DFT results

With TASK, we obtain for oxygen vacancy near the a-Al2O3/a-InGaZn4O7 interface (0.4 Å into the amorphous Al2O3 from interface 2) (remark: one site in one model; one charge is only metastable; the defect moves or rebonds away from this site; a lower state of another sort isn't counted; an unsure charge correction; a lower structure may be missing; the same calculation in HSE06 missed its lab check) a thermodynamic transition level ε(+2/+1) relative to the valence band maximum of amorphous InGaZn4O7 of 3.15 eV and a thermodynamic transition level ε(+2/0) relative to the valence band maximum of amorphous InGaZn4O7 of 2.34 eV.
Calculations on N_O point defect close to the interface of amorphous HfO2 on amorphous InGaZn4O7 (1.7 Å into the amorphous HfO2 from interface 2, at a site bonded to 3 Hf) with TASK (remark: one site in one model; a metastable level in HSE06; includes a wider rearrangement of the stack; not converged with the cell's size; its depth differs with its charge; the same calculation in HSE06 missed its lab check) yield a thermodynamic transition level ε(+3/+2) relative to the valence band maximum of amorphous InGaZn4O7 of 0.80 eV and a thermodynamic transition level ε(+2/+1) relative to the valence band maximum of amorphous InGaZn4O7 of 1.09 eV.